Calculated properties

At the Boltzmann equation in r2SCAN level, Gd4AsSe3 [R-3m] (temperature: 300) (remark: without scattering by electrons or spins; metallic, and in good metals electrons carry most of the heat; the lattice part leaves out scattering by electrons, so may be too high) shows an average lattice thermal conductivity at 300 K from the Boltzmann transport equation with r2SCAN of 15.10 W/(m·K), a minimum over directions of the r2SCAN lattice thermal conductivity (LTC) at 300 K of 14.96 W/(m·K) and a lattice thermal conductivity anisotropy ratio κ_max/κ_min at 300 K (BTE, r2SCAN) of 1.01.

According to Boltzmann equation in r2SCAN, Ag2MgGeO4 [Pc] (temperature: 300) has an average lattice thermal conductivity at 300 K from the Boltzmann transport equation with r2SCAN of 0.75 W/(m·K), a lattice thermal conductivity along the least conductive direction at 300 K (BTE, r2SCAN) of 0.67 W/(m·K), a lattice thermal conductivity anisotropy ratio κ_max/κ_min at 300 K (BTE, r2SCAN) of 1.20, an average phonon linewidth-to-frequency ratio at 300 K from the Boltzmann transport equation with r2SCAN of 7.76 % and a wave-like tunneling fraction of the lattice thermal conductivity at 300 K from the Boltzmann transport equation with r2SCAN of 49.85 %.

According to Boltzmann equation in r2SCAN+rVV10, Mg2HgTe3 [Imm2] (temperature: 300) has an average lattice thermal conductivity at 300 K from the Boltzmann transport equation with r2SCAN of 1.66 W/(m·K), a lattice thermal conductivity along the least conductive direction at 300 K (BTE, r2SCAN) of 1.38 W/(m·K), a lattice thermal conductivity anisotropy ratio κ_max/κ_min at 300 K (BTE, r2SCAN) of 1.52, an average phonon linewidth-to-frequency ratio at 300 K from the Boltzmann transport equation with r2SCAN of 3.05 % and a wave-like tunneling fraction of the lattice thermal conductivity at 300 K from the Boltzmann transport equation with r2SCAN of 4.28 %.

At the Boltzmann equation in r2SCAN+rVV10 level, CuBe2GaTe4 [I-4] (temperature: 300) shows an average lattice thermal conductivity at 300 K from the Boltzmann transport equation with r2SCAN of 19.03 W/(m·K), a lattice thermal conductivity along the least conductive direction at 300 K (BTE, r2SCAN) of 17.86 W/(m·K), a lattice thermal conductivity anisotropy ratio κ_max/κ_min at 300 K (BTE, r2SCAN) of 1.10, a r2SCAN+vdW average phonon linewidth-to-frequency ratio at 300 K of 0.7 % and a wave-like tunneling fraction of the lattice thermal conductivity at 300 K from the Boltzmann transport equation with r2SCAN of 0.27 %.

At the Boltzmann equation in r2SCAN+rVV10 level, Si2Te [P2/c] (temperature: 300) (remark: without scattering by electrons) shows an average lattice thermal conductivity at 300 K from the Boltzmann transport equation with r2SCAN of 7.68 W/(m·K), a lattice thermal conductivity along the least conductive direction at 300 K (dispersion-corrected r2SCAN) of 1.08 W/(m·K) and a lattice thermal conductivity anisotropy ratio κ_max/κ_min at 300 K (BTE, r2SCAN) of 14.27.

At the Boltzmann equation in r2SCAN+rVV10 level, Cd3BeS4 [Pmn2_1] (temperature: 300) shows an average lattice thermal conductivity at 300 K from the Boltzmann transport equation with r2SCAN of 5.30 W/(m·K), a lattice thermal conductivity along the least conductive direction at 300 K (BTE, r2SCAN) of 4.70 W/(m·K), a lattice thermal conductivity anisotropy ratio κ_max/κ_min at 300 K (BTE, r2SCAN) of 1.21, an average phonon linewidth-to-frequency ratio at 300 K from the Boltzmann transport equation with r2SCAN of 1.28 % and a wave-like tunneling fraction of the lattice thermal conductivity at 300 K from the Boltzmann transport equation with r2SCAN of 1.94 %.

At the Boltzmann equation in r2SCAN level, LaSc3Se6 [P2_1/m] shows an average lattice thermal conductivity at 300 K from the Boltzmann transport equation with r2SCAN of 2.04 W/(m·K), a lattice thermal conductivity along the least conductive direction at 300 K (BTE, r2SCAN) of 1.23 W/(m·K), a lattice thermal conductivity anisotropy ratio κ_max/κ_min at 300 K (BTE, r2SCAN) of 2.43, an average phonon linewidth-to-frequency ratio at 300 K from the Boltzmann transport equation with r2SCAN of 1.86 % and a wave-like tunneling fraction of the lattice thermal conductivity at 300 K from the Boltzmann transport equation with r2SCAN of 13.09 %.

At the Boltzmann equation in r2SCAN level, Y4Zr3O12 [P1] (temperature: 300) shows an average lattice thermal conductivity at 300 K from the Boltzmann transport equation with r2SCAN of 3.57 W/(m·K), a lattice thermal conductivity along the least conductive direction at 300 K (BTE, r2SCAN) of 2.94 W/(m·K), a lattice thermal conductivity anisotropy ratio κ_max/κ_min at 300 K (BTE, r2SCAN) of 1.48, a r2SCAN average phonon linewidth-to-frequency ratio at 300 K of 3.0 % and an off-diagonal share of κ_lat at 300 K with the r2SCAN meta-GGA of 17.7 %.